With DFT-r2SCAN, we obtain for rhombohedral Mg₄SSe₃ (space group R3m) a r2SCAN gap without the coupling of 3.39 eV.
Calculations on orthorhombic CaCoIn₄ (space group Pmma) with DFT-r2SCAN yield a nearest neighbours (Co–In) of 2.54 Å and a nearest neighbours (Ca–Co) of 3.07 Å.